Computed values

Formula & System & Method & Remark & Lower limit of log10 of the uptake rate on oxidised TiN over that on SiO2 (150 °C) & Lower limit of log10 of the uptake rate on oxidised TiN over that on SiO2 (350 °C) & Upper limit of log10 of the uptake rate on oxidised TiN over that on SiO2 (150 °C) & Upper limit of log10 of the uptake rate on oxidised TiN over that on SiO2 (350 °C) \\
\hline
TiN(111) having a complete layer of O at the next N positions with H on one O in three, as against amorphous SiO$_2$ with 4.1 OH/nm² & initial uptake of (1-ethyl-1,4-cyclohexadiene)(ethylbenzene)ruthenium with no inhibitor, gas-phase precursor at a pressure of 10 Pa & transition-state theory on rev-vdW-DF2//r2SCAN+rVV10 (no better than guessing on published processes) & this method missed its lab check on sticking probabilities; first steps on ideal surfaces, not a film's selectivity; one patch of a glass that a learned potential made; the limits are for a further step that takes 1 s or no time; the reference surface relaxed to a lower form; the slab has a lower form; this approach missed its lab check on selectivity; uptake on SiO2 is rough; uptake on oxidised TiN is rough & -10.8 & -8.1 & -4.7 & -0.9 \\